Calculated properties

Crystal; System; Method; Remark; Result
aqueous cleavage of the Si-H bond of Si-H on the dimer of a nine-atom cage cut from Si(100) and capped with H (a cluster model of silicon) by HF2⁻ with NH4⁺; associative mechanism, 3 additional explicit waters, preformed etchant complex at 1 mol/L; ωB97M-V/SMD//B3LYP-D4; "this method missed its lab check; the change with temperature is unreliable"; "activation free energy at 80 °C (largest rise from the reactants or any earlier minimum) 127.2 kJ/mol; log10(k_Eyring/s⁻¹) per bond at 80 °C with 1 mol/L pre-associated etchant -6.0"
O at an interstitial site near the interface between the MoS2 monolayer and its amorphous Al2O3 overlayer; 5.5 Å into the amorphous Al2O3 from interface 1, bonded to 2 Al + 1 O at charge +1, bonded to 3 Al at charge -2, Fermi level at the VBM of monolayer MoS2, against O2 molecules; r2SCAN+rVV10; "one site in one model; its depth differs with its charge; not checked against measurements"; formation energy of the -1 charge state 0.97 eV